{"compound": "CsNaTe", "space_group": "P4/nmm, No. 129", "method": "DD-RSH-CAM with spin-orbit coupling", "calculated DD-RSH-CAM minimum direct gap minus fundamental gap [eV]": 0.11}
{"compound": "CdInAlTe₄", "space_group": "I4̄, No. 82", "method": "DD-RSH-CAM with spin-orbit coupling", "calculated DD-RSH-CAM minimum direct gap minus fundamental gap [eV]": 0.00}
{"compound": "CdSiN2", "space_group": "I-42d", "method": "DD-RSH-CAM with spin-orbit coupling", "calculated DD-RSH-CAM minimum direct gap minus fundamental gap [eV]": 0.62}
{"compound": "Ca₃In₂N₄", "space_group": "C2/m, No. 12", "method": "DD-RSH-CAM with spin-orbit coupling", "calculated DD-RSH-CAM minimum direct gap minus fundamental gap [eV]": 0.00}
{"compound": "KAg₂PS₄", "space_group": "I4̄2m, No. 121", "method": "DD-RSH-CAM with spin-orbit coupling", "calculated DD-RSH-CAM minimum direct gap minus fundamental gap [eV]": 0.49}
{"compound": "CaMgGe", "space_group": "P4/nmm, No. 129", "method": "DD-RSH-CAM with spin-orbit coupling", "calculated DD-RSH-CAM minimum direct gap minus fundamental gap [eV]": 0.08}
{"compound": "TlSiH₂Br", "space_group": "P2₁/m, No. 11", "method": "DD-RSH-CAM with spin-orbit coupling", "calculated DD-RSH-CAM minimum direct gap minus fundamental gap [eV]": 0.34}
{"compound": "Ga3S4", "space_group": "Pnnm", "method": "DD-RSH-CAM with spin-orbit coupling", "calculated DD-RSH-CAM minimum direct gap minus fundamental gap [eV]": 0.00}
{"compound": "α-Hg3S2Cl2", "space_group": "I213", "method": "DD-RSH-CAM with spin-orbit coupling", "calculated DD-RSH-CAM minimum direct gap minus fundamental gap [eV]": 0.01}
{"compound": "lead iodide", "space_group": "Pnnm, No. 58", "method": "DD-RSH-CAM with spin-orbit coupling", "calculated DD-RSH-CAM minimum direct gap minus fundamental gap [eV]": 0.12}
{"compound": "Tl₃InCl₄", "space_group": "R3̄m, No. 166", "method": "DD-RSH-CAM with spin-orbit coupling", "calculated DD-RSH-CAM minimum direct gap minus fundamental gap [eV]": 0.16}
{"compound": "Cs₂B₄O₇", "space_group": "Fdd2, No. 43", "method": "DD-RSH-CAM with spin-orbit coupling", "calculated DD-RSH-CAM minimum direct gap minus fundamental gap [eV]": 0.00}
{"compound": "MgGa₂Te₄", "space_group": "P4̄2m, No. 111", "method": "DD-RSH-CAM with spin-orbit coupling", "calculated DD-RSH-CAM minimum direct gap minus fundamental gap [eV]": 0.00}
{"compound": "RbNbCl6", "space_group": "R-3", "method": "DD-RSH-CAM with spin-orbit coupling", "calculated DD-RSH-CAM minimum direct gap minus fundamental gap [eV]": 0.05}
{"compound": "rock-salt AgBr", "space_group": "Fm-3m", "method": "DD-RSH-CAM with spin-orbit coupling", "calculated DD-RSH-CAM minimum direct gap minus fundamental gap [eV]": 1.50}
{"compound": "CsSb(OH)4", "space_group": "C2", "method": "DD-RSH-CAM with spin-orbit coupling", "calculated DD-RSH-CAM minimum direct gap minus fundamental gap [eV]": 0.41}
{"compound": "HgAlS₂", "space_group": "C2/m, No. 12", "method": "DD-RSH-CAM with spin-orbit coupling", "calculated DD-RSH-CAM minimum direct gap minus fundamental gap [eV]": 0.25}
{"compound": "Sr₃Cd₃Sb₄", "space_group": "I4̄3d, No. 220", "method": "DD-RSH-CAM with spin-orbit coupling", "calculated DD-RSH-CAM minimum direct gap minus fundamental gap [eV]": 0.13}
{"compound": "Sr₃Au₂O₆", "space_group": "Pmmm, No. 47", "method": "DD-RSH-CAM with spin-orbit coupling", "calculated DD-RSH-CAM minimum direct gap minus fundamental gap [eV]": 0.00}
{"compound": "chalcopyrite zinc germanium arsenide", "method": "DD-RSH-CAM with spin-orbit coupling", "calculated DD-RSH-CAM minimum direct gap minus fundamental gap [eV]": 0.00}
{"compound": "CdIn₄I₂Br₄", "space_group": "P4/mnc, No. 128", "method": "DD-RSH-CAM with spin-orbit coupling", "calculated DD-RSH-CAM minimum direct gap minus fundamental gap [eV]": 0.00}
{"compound": "LiCaSb", "space_group": "Pnma, No. 62", "method": "DD-RSH-CAM with spin-orbit coupling", "calculated DD-RSH-CAM minimum direct gap minus fundamental gap [eV]": 0.00}
{"compound": "rubidium telluride", "space_group": "P6₃/mmc, No. 194", "method": "DD-RSH-CAM with spin-orbit coupling", "calculated DD-RSH-CAM minimum direct gap minus fundamental gap [eV]": 0.00}
{"compound": "RbAgS", "space_group": "Cmcm, No. 63", "method": "DD-RSH-CAM with spin-orbit coupling", "calculated DD-RSH-CAM minimum direct gap minus fundamental gap [eV]": 0.45}
{"compound": "NaAlSe₂", "space_group": "I4/mcm, No. 140", "method": "DD-RSH-CAM with spin-orbit coupling", "calculated DD-RSH-CAM minimum direct gap minus fundamental gap [eV]": 0.19}
{"compound": "CsAgCdS2", "space_group": "Cmme", "method": "DD-RSH-CAM with spin-orbit coupling", "calculated DD-RSH-CAM minimum direct gap minus fundamental gap [eV]": 0.26}
{"compound": "SrHg₂O₂", "space_group": "C2/m, No. 12", "method": "DD-RSH-CAM with spin-orbit coupling", "calculated DD-RSH-CAM minimum direct gap minus fundamental gap [eV]": 0.36}
{"compound": "cubic Cs₂NaSbCl₆", "method": "DD-RSH-CAM with spin-orbit coupling", "calculated DD-RSH-CAM minimum direct gap minus fundamental gap [eV]": 0.20}
{"compound": "KAuS", "space_group": "Cmcm, No. 63", "method": "DD-RSH-CAM with spin-orbit coupling", "calculated DD-RSH-CAM minimum direct gap minus fundamental gap [eV]": 0.17}
{"compound": "Li3PS4", "space_group": "Cm", "method": "DD-RSH-CAM", "calculated DD-RSH-CAM minimum direct gap minus fundamental gap [eV]": 0.17}
{"compound": "Sn3AsBr3", "space_group": "R3m", "method": "DD-RSH-CAM with spin-orbit coupling", "calculated DD-RSH-CAM minimum direct gap minus fundamental gap [eV]": 0.09}
{"compound": "zinc-blende AlAs", "space_group": "F-43m", "method": "DD-RSH-CAM with spin-orbit coupling", "calculated DD-RSH-CAM minimum direct gap minus fundamental gap [eV]": 0.86}